DFT results

Task: estimate the harmonic transition-state theory on rev-vdW-DF2 result for MoCl<sub>5</sub>* → MoCl<sub>4</sub>* + Cl* on Mo(321) precovered with 7.2 CO/nm² (slab cell with a surface area of 1.11 nm²) (remark: this method missed its lab check on clean surfaces' barriers; the layer rearranges into a higher form than its reference, and a lower one may exist; it may split as it lands; may be too fast, as any rise to the separated fragments isn't counted).
Answer: lg(k<sub>fwd</sub>/s⁻¹) at 200 °C 10.9, lg(k<sub>fwd</sub>/s⁻¹) at 300 °C 11.2 and lg(k<sub>fwd</sub>/s⁻¹) at 400 °C 11.5

Q: What does harmonic transition-state theory on rev-vdW-DF2 give for CH<sub>4</sub>* → CH<sub>3</sub>* + H* on Ru(10-15) at a CH<sub>3</sub> precoverage of 7.4 nm⁻² (slab cell with a surface area of 1.35 nm²) (remark: this method missed its lab check on clean surfaces' barriers)?
A: The lg(k<sub>fwd</sub>/s⁻¹) at 200 °C is 1.2, the lg(k<sub>fwd</sub>/s⁻¹) at 300 °C is 2.9, the lg(k<sub>fwd</sub>/s⁻¹) at 400 °C is 4.0, the log10 k<sub>b</sub> (s⁻¹ per site, unit coverages) at 300 °C is 9.6 and the log₁₀ of the reaction probability per gas-surface collision at 300 °C, without blocking by the layer is -8.7.

Task: estimate the harmonic transition-state theory on optB88-vdW//rev-vdW-DF2 result for the reaction HI* + Cl* → HCl* + I* on Rh(111) precovered with 6.0 Cl per nm² (1.01 nm² cell) (remark: the same calculation in rev-vdW-DF2 missed its lab check on clean surfaces' barriers; the barrier may be too low, as DFT didn't follow the whole path; DFT didn't follow the whole path).
Answer: log10 of the forward rate constant in s⁻¹ at 200 °C, per site at unit coverages 5.8, log10 of the forward rate constant in s⁻¹ at 300 °C, per site at unit coverages 6.9, log10 of the forward rate constant in s⁻¹ at 400 °C, per site at unit coverages 7.7 and log10 k<sub>b</sub> (s⁻¹ per site, unit coverages) at 300 °C 2.2